Simulation summary

Crystal, Symmetry, Method, Absorption cross section per unit volume of a small sphere in water from 400 to 700 nm [μm²/μm³], Absorption cross section per unit volume of a small sphere in water from 700 to 1350 nm [μm²/μm³]
Ca6Au5Ge, "Cmmm, orthorhombic", r²SCAN, 40, 3.6
FePd2Au, P4/mmm, r²SCAN, 13, 2.5
MgTi3, "P-6m2, hexagonal", r²SCAN, 15, 4.3
Y2RhPd3Ge4, "P-4m2, tetragonal", r²SCAN, 21, 5.7
La4CoSnBi, "Cmcm, orthorhombic", r²SCAN, 15, 5.8
Y5CuAl4, "P4/mmm, tetragonal", r²SCAN, 14, 3.9
La3AgAu2, "P4/mmm, tetragonal", r²SCAN, 32, 7.3
Hg2HfCl5, "P-1, triclinic", r2SCAN+rVV10, 4.8, 15
Y3Pd12Sb, "P4/mmm, tetragonal", r²SCAN, 11, 5.3
CaAg3Zn8, "P3m1, trigonal", r²SCAN, 12, 3.0
Cu4Au5Ge, P4/mmm, r²SCAN, 22, 2.4
BaCaRh2In4, "Amm2, orthorhombic", r²SCAN, 19, 6.1
La6MgAl5, Cmmm, r²SCAN, 13, 3.4
WMo4Al, C2/m, r²SCAN, 8.3, 3.1
YZrPd6, "P4/mmm, tetragonal", r²SCAN, 7.8, 1.8
Ba3SrAu4, "Im-3m, cubic", r²SCAN, 33, 14